Crystal	Space group	Case	Functional	Remark	Result
monoclinic HfO2	P2_1/c, No. 14	vacancy–N defect pair (V_O–N_O), O sites: CN = 3 to Hf, d_avg = 2.08 Å, and CN = 3 to Hf, d_avg = 2.08 Å, M = 0 μB (q = +3), 1 μB (q = +2), metastable at q = +2	HSE06	one charge is never the lowest (negative U); from an extrapolated curve; such barriers missed their lab check, and real ones can be far lower	classical barrier to electron trapping by the defect in charge state +3, from configuration-coordinate curves 0.15 eV
α-quartz SiO2	-	P–C defect pair (P_Si–C_O), net magnetization 2 μB (q = +1), 1 μB (q = 0)	HISS	from an extrapolated curve; such barriers missed their lab check, and real ones can be far lower	classical barrier to electron trapping by the defect in charge state +1, from configuration-coordinate curves 2.13 eV
rhombohedral LaAlO3	R-3c, No. 167	Fe-on-Al substitution, net magnetization 4 μB (q = +1), 5 μB (q = 0)	HISS	the carrier changes its orbital on the way; such barriers missed their lab check, and real ones can be far lower	classical barrier to electron trapping by the defect in charge state +1, from configuration-coordinate curves 1.74 eV; hole capture barrier from Marcus theory (initial charge state 0) 0.01 eV
diamond cubic Si	Fd-3m	Au on Si's site next to Ga on Si's site, net spin 1 μB at charge +1 and 2 μB at charge 0	HSE06	the spin is unsure; from an extrapolated curve; such barriers missed their lab check, and real ones can be far lower	classical barrier to electron trapping by the defect in charge state +1, from configuration-coordinate curves 2.42 eV; classical hole capture barrier at charge 0 from the configuration coordinate diagram 0.07 eV
alpha-Al2O3	-	N-on-O substitution, net magnetization 0 μB (q = +3), 1 μB (q = +2)	DD-r2SCAN	it has rearranged away from the named sites; a lower electronic state was found; from an extrapolated curve; such barriers missed their lab check, and real ones can be far lower	classical barrier to electron trapping by the defect in charge state +3, from configuration-coordinate curves 0.77 eV
HfZrO4	Pc, No. 7	Sr-on-Hf substitution, net magnetization 1 μB (q = +1), 0 μB (q = 0)	HISS	the same atoms are lower as another defect; the host also self-traps holes; such barriers missed their lab check, and real ones can be far lower	classical hole capture barrier at charge 0 from the configuration coordinate diagram 0.01 eV; hole capture barrier from Marcus theory (initial charge state 0) 0.01 eV
cubic Y2O3	Ia-3, No. 206	Mn-on-Y substitution, on Y bonded to 6 O at 2.28 Å on average, magnetization 4 μB per cell at charge +2 and 3 μB per cell at charge +1	HSE06	the same atoms are lower as another defect; the host also self-traps holes; such barriers missed their lab check, and real ones can be far lower	classical hole capture barrier at charge +1 from the configuration coordinate diagram 0.21 eV
cubic In2O3	-	Se-on-O substitution, net magnetization 0 μB (q = +2), 1 μB (q = +1)	DD-r2SCAN	one charge is never the lowest (negative U); the host also self-traps holes; such barriers missed their lab check, and real ones can be far lower	classical hole capture barrier at charge +1 from the configuration coordinate diagram 0.05 eV